Q: What does DFT-PBEsol give for a 2D form of Td-WTe2 (number of layers: 1)?
A: The density of states within about 0.2 eV of the Fermi level is 0.174 states/eV per atom.

Task: estimate the HSE06@PBE result for barium-site lanthanum (LaBa) in orthorhombic BaCl2 (No. 62) (12.5% La substitution).
Answer: calculated widest gap near the Fermi level 5.236 eV, calculated gap between filled and empty levels 0.633 eV, net spin moment of the cell 0.997 μB and largest spin moment on one atom 0.236 μB

Task: estimate the DFT-PBE result for silicon-site antimony (SbSi) in trigonal Sn3Ge2Si (No. 156) (1 out of 4).
Answer: density of states within about 0.4 eV of the Fermi level 0.193 states/eV per atom

Task: estimate the DFT-PBE result for a (11-20)-oriented surface of rhombohedral AlSc3N4 (No. 166) (d_slab = 4.7 Å).
Answer: ionization energy 3.43 eV

Task: estimate the DFT (r2SCAN) result for a (001)-oriented surface of monoclinic GaLuO3 (No. 12) (d_slab = 11.9 Å).
Answer: ionization energy 6.65 eV

Q: What does DFT (r2SCAN) give for a (100)-oriented surface of orthorhombic GeSiO4 (No. 65) (d_slab = 12.1 Å)?
A: The mean distance to the nearest neighbour is 1.766 Å, the distance between the film's outermost nuclei is 11.72 Å and the shortest distance between two atoms is 1.681 Å.

Task: estimate the DFT (r2SCAN) result for Sn substituting for As (site 1 of 3) in Al5PAs3Sb (R3m) (1 in 12) (remark: doubtful).
Answer: net spin moment of the cell 0.111 μB and largest spin moment on one atom 0.015 μB

Q: What does HSE06@PBE give for a (100)-oriented surface of tetragonal SnSiO4 (No. 113) (d_slab = 4.4 Å)?
A: The calculated smallest direct gap is 4.610 eV.

Q: What does DFT-PBE give for a neutral Ti-on-Nb antisite (site 1 of 2) in Ti4Nb3Al9 (P4/mmm) (32-atom cell, from the pure elements) (remark: doubtful: it includes the strain energy of another functional's geometry)?
A: The formation energy is -0.31 eV.

Q: What does DFT-PBE give for a (11-20)-oriented surface of rhombohedral Bi2ZrCa (No. 166) (d_slab = 4.3 Å)?
A: The electron affinity is 3.68 eV.

Q: What does DFT (LDA) give for a (100)-oriented surface of tetragonal HgAg2SiTe4 (No. 121) (d_slab = 15.5 Å)?
A: The ionization energy is 5.55 eV.

Task: estimate the DFT-PBEsol result for trigonal SiC (No. 156).
Answer: lattice constant a 3.086 Å and lattice constant c 12.62 Å